DFT results

1. FeRh$_{4}$AuGa$_{2}$ (P4/mmm): optB88-vdW near-Fermi-level density of states (DOS, window half-width ≈ 0.4 eV) 0.801 states/eV per atom, degree of spin polarisation around E$_{F}$ 2.14 %, max. atomic spin moment m$_{s}$ 3.013 μB
2. K$_{2}$PbSeTe (P2$_{1}$/m), (010) face, 9.0 Å thick: HSE06 electron affinity χ 1.72 eV
3. AlTiNbO$_{6}$ (Cc), Cd$_{Al}$, 1 of 4 replaced: PBEsol (remark: doubtful) computed widest gap in the density of states around E$_{F}$ 2.550 eV
4. RaPo$_{3}$ (P4/mbm), (100) face, 8.2 Å thick: BEEF-vdW electron affinity χ 4.26 eV
5. TiNb$_{4}$C$_{4}$ (I4/m), (001) face, 8.9 Å thick: HSE12s (remark: doubtful) near-Fermi-level density of states (DOS, window half-width ≈ 0.2 eV) 0.264 states/eV per atom
6. FeZn$_{2}$Al$_{6}$ (P31m), Cd$_{Zn}$, 1 of 12 replaced: HSE06 near-Fermi-level density of states (DOS, window half-width ≈ 0.4 eV) 0.304 states/eV per atom
7. CaPd$_{4}$Bi$_{2}$ (P4$_{2}$/mnm): PBEsol enthalpy of formation -0.44 eV/atom
8. Ti$_{4}$TaAl$_{2}$C$_{3}$ (R3m): r2SCAN a-axis length 3.075 Å, length of lattice vector c 48.49 Å
9. Co (Fm-3m), Sc substituting for Co, 1 in 27: r2SCAN (remark: doubtful) total spin moment per cell 46.2 μB
10. HfNbCoGe2 (C2/m): r2SCAN computed energy gap 0.00 eV
11. Cd$_{6}$MgZnS$_{6}$Se$_{2}$ (Fmm2): PET-OMAD-S (machine-learned potential) volume per atom 24.5 Å3/atom
12. SrRh6As4 (P-6m2), Bi substituting for As (9-fold site), 1 in 12: HSE12s near-Fermi-level density of states (DOS, window half-width ≈ 0.4 eV) 0.364 states/eV per atom
13. Ba$_{2}$Hf$_{3}$O$_{8}$ (C2/m), (110) face, 11.4 Å thick: PBEsol ionization energy 4.99 eV
14. BaSb2O4 (C2/m): PBEsol+D3 harmonic average of the effective mass of holes over crystal directions 2.012 mₑ
15. MnAu$_{5}$Al (P4/mmm), V$_{Mn}^{0}$, simulation box of 28 atoms: r2SCAN+rVV10 near-Fermi-level density of states (DOS, window half-width ≈ 0.4 eV) 0.298 states/eV per atom, degree of spin polarisation around E$_{F}$ -2.44 %, total spin moment per cell 4.722 μB, max. atomic spin moment m$_{s}$ 4.511 μB
16. Sc$_{2}$GaAlN$_{4}$ (Cm), B$_{Al}$, 1 of 4 replaced: r2SCAN a-axis length 11.09 Å, unit-cell parameter b 3.413 Å, length of lattice vector c 6.043 Å, average distance from the dopant site to its 4 nearest neighbors 1.985 Å, ΔV$_{atom}$/V$_{atom}$ -0.458 %